Calculated properties

GaN (gallium nitride), Be substitutional on Ga, charge 0, spin 1/2, about C3v symmetry, nucleus: Ga with 4 N at 1.95 to 1.97 Å, 5.13 Å from the atom with the most spin, mean of 3 alike by HSE06 hybrid DFT (remark: the isotropic part lacks core polarization) -> principal value of A(⁶⁹Ga) closest to zero -0.02 MHz, intermediate-magnitude principal value of the ⁶⁹Ga hyperfine tensor -4.11 MHz, largest-magnitude principal value of the ⁶⁹Ga hyperfine tensor -4.21 MHz
MeOH adsorbed on bare zinc-blende ZnS(110), 0.82 intact molecules per nm² by ωB97M-V//r2SCAN+rVV10 (remark: the same calculation in r2SCAN+rVV10 missed its lab check) -> adsorption energy (negative if bound) -1.02 eV
diamond-cubic Ge (Fd-3m), N on Ge's site next to N on Ge's site, at the measured lattice, charge 0, D3d symmetry, local vibrational mode: the highest of 3, shared by the defect's N and N, 2-fold degenerate by HSE06 hybrid DFT (remark: the cell may be too small) -> ω<sub>harm</sub> (64-site cell, 1 k-point) 598 cm^-1
Ga_As defect near the Al<sub>2</sub>O<sub>3</sub>-on-In<sub>0.5</sub>Ga<sub>0.5</sub>As(110) interface, 0.7 Å into the In0.5Ga0.5As from interface 1, the upper (110) face of In0.5Ga0.5As against Al2O3, at a site bonded to 1 Al + 2 Ga + 1 In by r2SCAN meta-GGA (remark: one site in one model; one charge is only metastable; includes a wider rearrangement of the stack; the same calculation in HSE06 missed its lab check) -> E(+2/+1) − E<sub>V</sub>, with E<sub>V</sub> of In<sub>0.5</sub>Ga<sub>0.5</sub>As -0.36 eV, E(+1/0) − E<sub>V</sub>, with E<sub>V</sub> of In<sub>0.5</sub>Ga<sub>0.5</sub>As -0.17 eV
amorphous Si3N4 with 4.3 NH2 and 4.3 NH per nm², etch step (*N)2SiF2 + HF(g) → (*N)SiF3 + *NH (HF breaking the Si-N back bond, with a neighbouring group of the surface as the proton's relay; once the site has reacted with 1 HF), at the Si that starts bonded to F at 1.59, F at 1.60, N at 1.72 and N at 1.73 Å, whose 1.73 Å bond breaks, 1.16 nm² cell by transition-state theory on r2SCAN+rVV10 (remark: this method missed its lab check on barriers; its edge-sharing tetrahedra may be unusually reactive; one patch of a glass that a learned potential made; one site of one small amorphous model; the surface is metastable, as it has a lower form) -> decadic logarithm of the barrier-crossing frequency per vacant site in s⁻¹ from the gas at 1 Torr and 250 °C 0.6, decadic logarithm of the barrier-crossing frequency per vacant site in s⁻¹ from the gas at 1 Torr and 600 °C 1.7, log10 of the forward rate constant (s⁻¹) at 25 °C, starting from the adsorbed reactant -4.8, log10 of the forward rate constant (s⁻¹) at 250 °C, starting from the adsorbed reactant 3.0, log10 of the forward rate constant (s⁻¹) at 600 °C, starting from the adsorbed reactant 7.2
the gas-phase protolysis Ga(CH3)2I + HI → Ga(CH3)I2 + CH4 by ωB97M-V//ωB97X-D3(BJ) -> enthalpy of reaction at 298 K -133.1 kJ mol⁻¹, Gibbs free energy change for the reaction at 100 °C and 1 bar -129.8 kJ mol⁻¹, Gibbs free energy change for the reaction at 200 °C and 1 bar -128.7 kJ mol⁻¹, Gibbs free energy change for the reaction at 300 °C and 1 bar -127.4 kJ mol⁻¹, Gibbs free energy change for the reaction at 400 °C and 1 bar -126.0 kJ mol⁻¹
gas-phase RhF<sub>6</sub> + GeH<sub>3</sub> abstraction product complex before separation into RhF<sub>5</sub> and GeH<sub>3</sub>F, on the triplet surface by r2SCAN-D4//ωB97X-D3(BJ) (remark: not checked against measurements) -> enthalpy relative to the separated reactants at 298 K -377.6 kJ mol⁻¹
amorphous HfO2 with 6.7 OH per nm², surface O atom (bonded to 2 Hf, and to Si of the adsorbate; 1.3 Å below the adsorbate-free surface's top heavy atom) beside intact adsorbed SiMe2Cl2, coverage 0.84 per nm² by r2SCAN+rVV10 (remark: one small patch, and a learned potential made the glass; at best metastable, as a reacted form is lower; a bond of the surface opens) -> smallest bond length d(O–Hf) 2.13 Å, d<sub>max</sub>(O–Hf) 2.22 Å, O–Si bond length to the adsorbate 1.66 Å
Ti<sub>5</sub>Si<sub>3</sub> (pentatitanium trisilicide) (P6<sub>3</sub>/mcm), Ca substitutional on Ti, energetically preferred site among the inequivalent ones by r2SCAN meta-GGA (remark: not checked against measurements) -> defect formation energy of dissolved Ca, chemical potentials fixed by bulk Ca and bulk Ti 2.09 eV
H<sub>3</sub>O⁺-assisted cleavage of the Ge–Si bond by HF in water for the GeH(OH)<sub>2</sub>-SiH<sub>3</sub> cluster model of SiGe, 3 additional explicit water molecules, 1 M preassociated etchant, associative pathway by ωB97M-V/SMD//B3LYP-D4 (remark: this method missed its lab check; ωB97M-V's barriers for Ge and SiGe are far above those from measured etch rates) -> ΔE‡_elec(gas) contribution to ΔG‡ (25 °C) 258.1 kJ mol⁻¹, continuum solvation contribution to ΔG‡ at 25 °C -72.4 kJ mol⁻¹, ΔZPE‡ at 25 °C -11.5 kJ mol⁻¹, thermal enthalpy term ΔH‡_therm of the Gibbs energy of activation at 25 °C -4.6 kJ mol⁻¹, -TΔS term in the Gibbs free energy barrier at 25 °C 8.0 kJ mol⁻¹
amorphous Ga<sub>2</sub>O<sub>3</sub>, O atom (bonded to 3 Ga; 3.26 Å from the defect) at interstitial H (charge -1; as a hydroxyl; nearest metals Ga at 2.4 Å, Ga at 2.5 Å, Ga at 2.8 Å, Ga at 3.0 Å and Ga at 3.0 Å) by r2SCAN meta-GGA (remark: such values missed their lab check; a learned potential made the glass; metals trap two of the electrons; includes a lasting rearrangement of the glass) -> ¹⁷O C_Q 4.98 MHz, η<sub>Q</sub> 0.79
amorphous In-Ga oxide (In:Ga = 2:1), O atom (bonded to 2 In and 2 Ga; 2.84 Å from the defect) at an O vacancy holding one H (charge -1; as H on metal; the missing O was bonded to 3 In and 1 Ga; nearest metals In at 1.9 Å, Ga at 2.1 Å, In at 2.1 Å, In at 2.6 Å and In at 3.3 Å) by LAK on r2SCAN geometries (remark: such values missed their lab check; a learned potential made the glass; the structure isn't a minimum in HSE06; it may ionize in a larger cell; metals trap two of the electrons, and in HSE06 such forms are almost never as stable as charge +1) -> ¹⁷O C_Q 2.28 MHz
reaction Ru(PhEt)(chd)* → Ru(cyclo[C(CHCH3)CHCHCHCHCH])(chd)* + H* on Ru(0001) precovered with 7.5 CO per nm², 1.59 nm² cell, PhEt: ethylbenzene, chd: 1,3-cyclohexadiene by harmonic transition-state theory on rev-vdW-DF2 (remark: this method missed its lab check on clean surfaces' barriers; the barrier may be too high, as the path starts above the reactants' lowest state; any barrier to entering the layer is left out; may be too fast, as any rise to the separated fragments isn't counted) -> log10 of the probability of reaction per impinging gas molecule at 300 °C, provided the layer does not block it 0.0
the reaction Ni(tmeda)Cl2* + H* → Ni(tmeda)Cl* + HCl* on Al-terminated Ni2Al3(10-11), tmeda: tetramethylethylenediamine by r2SCAN+rVV10//rev-vdW-DF2 (remark: the same calculation in rev-vdW-DF2 missed its lab check; the path may rise further; only an estimate, as no saddle converged) -> activation energy relative to the separately adsorbed reactants 3.18 eV
LaCl<sub>3</sub>(10-10) slab, reaction La* + Cl* + CH3SH(g) → La(SCH3)* + HCl(g) at a top La atom (originally bonded to 8 Cl), 1.96 nm² slab cell by RPBE//r2SCAN+rVV10 (remark: not checked against measurements) -> reaction energy of the ligand's uptake 0.64 eV
HfZrO4 (Pc), Ta on Hf's site next to a vacancy of Hf, an ordered alloy, in its lowest form at each charge by r2SCAN meta-GGA (remark: not checked against measurements) -> transition level ε(-1/-3) measured from the VBM 0.94 eV, pressure coefficient of the energy separation from the VBM up to the (-1/-3) level 14 meV/GPa, pressure coefficient of the depth of the (-1/-3) charge transition level below the conduction band edge -1 meV/GPa
cleavage of Si<sub>2</sub>H<sub>6</sub>* into SiH<sub>3</sub>SiH<sub>2</sub>* and H* on CsCl-structured RuSi(110) with Ru/Si termination and 13.4 preadsorbed O per nm², slab cell with a surface area of 0.97 nm² by r2SCAN+rVV10//rev-vdW-DF2 (remark: the same calculation in rev-vdW-DF2 missed its lab check on clean surfaces' barriers; the layer has a lower arrangement that the search missed; the saddle has no imaginary mode on a rigid slab; the surface itself rearranges; may include a further rebuilding of the surface; DFT didn't follow the whole path; it binds differently on the clean surface) -> TS energy shift, covered minus clean surface, gas-referenced 2.22 eV
amorphous 1:3:6 indium-gallium-zinc oxide, O atom (of a hydroxyl; neighbours Ga at 1.89 Å (which has 4 O), Zn at 2.10 Å (5 O), Zn at 2.21 Å (4 O); H at 0.977 Å; 0.98 Å from the defect) at interstitial H (charge +1; as a hydroxyl; nearest metals Zn at 2.3 Å, Ga at 2.5 Å, Ga at 2.6 Å, Zn at 2.7 Å and Ga at 3.1 Å) by LAK with a full core hole on r2SCAN geometries (remark: such values missed their lab check; a learned potential made the glass) -> chemical shift of the O K absorption edge onset vs. the same atom with the defect absent 2.10 eV, O K-edge XAS centroid shift vs. the same atom in the defect-free structure 0.76 eV
gas-phase silylation reaction ZrF<sub>4</sub> + SiHCl<sub>3</sub> → Zr(SiCl<sub>3</sub>)F<sub>3</sub> + HF by PBE0-D3(BJ) on a saddle from the learned potential OrbMol-v2 (remark: not checked against measurements; DFT didn't confirm this saddle) -> transition-state energy without ZPE or thermal corrections vs. the free reactants (singlet route, step 2 of 2) 173.3 kJ mol⁻¹
Rh in place of one Ni atom 4.4 Å below the Ni-terminated δ-Ni2Si(100) surface, axes b < a < c by r2SCAN+rVV10 on rescaled rev-vdW-DF2 geometries (remark: the same calculation in rev-vdW-DF2 missed its lab check on pure metals; the clean slab may be magnetic) -> E<sub>sub</sub> (Rh from Rh(s), Ni to FM Ni(s)) -0.30 eV
polar orthorhombic Hf<sub>0.5</sub>Zr<sub>0.5</sub>O<sub>2</sub> (space group Pca2_1) with 3.12% of the cations replaced by Ca and 6.25% by Ta, fully relaxed at zero stress, one Zr<sub>15</sub>Hf<sub>14</sub>Ta<sub>2</sub>CaO<sub>64</sub> special quasirandom structure, uniform switching path that exchanges the polar and spacer layers by HSE06 on r2SCAN+rVV10 geometries (remark: not checked against measurements; may be too low, as this method's own top may lie elsewhere; another path to the same state is lower) -> ferroelectric switching barrier 45.3 meV per formula unit
the reaction SiH4* + Cl* → SiH3* + HCl* on Si-terminated CoSi2(111) precovered with 9.9 Cl per nm², 1.12 nm² cell by rev-vdW-DF2 (remark: the layer has a lower arrangement that the search missed; the barrier may be too high, as the path starts above the reactants' lowest state; the surface itself rearranges; the layer rearranges into a higher form than its reference, and a lower one may exist; may include a further rebuilding of the surface) -> d(Si–H) at the transition state for the bond being cleaved 1.87 Å, hydrogen-chlorine distance in the activated complex (bond being formed) 1.53 Å, magnitude of the imaginary frequency at the transition state in the rigid-slab approximation 602 cm^-1, total net Bader charge of the adsorbed species in the TS geometry -0.14 e, ZPE correction to E<sub>a</sub>,fwd -0.06 eV
bare TiN(100), intact adsorbed GaCl3, coverage 0.86 per nm² by r2SCAN on r2SCAN+rVV10 geometries (remark: partly dissociated, with a bond stretched by over 18%; at best metastable, as a reacted form is lower) -> Φ (with adsorbate) 4.33 eV
wurtzite AlN (P63mc), Be on Al's site next to Ge on Al's site, charge +1, spin 1/2, about C1 symmetry, nucleus: Ge with 4 N at 1.87 to 1.88 Å, part of the defect, 3.75 Å from the atom with the most spin by HSE06 hybrid DFT (remark: the isotropic part lacks core polarization) -> isotropic ⁷³Ge hyperfine constant 0.49 MHz, anisotropic ⁷³Ge hyperfine coupling constant b (A∥ = a + 2b) -0.06 MHz